Simulation summary

When the band of the skeletal bend at C bonded to three C and N (mixed with the skeletal bend at Mo bonded to three N and O; rock of CH3 bonded to C; the 2nd highest in wavenumber of 3 such; one mode per cell) at the reacting site after the step O-H* + Mo(NtBu)2(NMe2)2 → O-Mo(NtBu)2(NMe2)* + HNMe2 on α-cristobalite SiO2(101) with 4.9 single silanols per nm² (1.6 nm² cell) is calculated with PBEsol (remark: not checked against measurements; the product may have lower forms; rough, from few k-points), the IIR per cell (in-plane, x + y) is 22 km/mol.
When the band of the antisymmetric Al-C stretch of CH3 bonded to Al (mixed with the rock of CH3 bonded to Al; one mode per cell) at the reacting site after the step Si-H* + AlMe3 → Si-AlMe2* + CH4 on H-terminated Si(100)-(2×1) (one H per dimer atom) (1.2 nm² cell) is calculated with rev-vdW-DF2 (remark: not checked against measurements; the product may have lower forms), the IR intensity per cell with the field normal to the surface is 0.1 km/mol.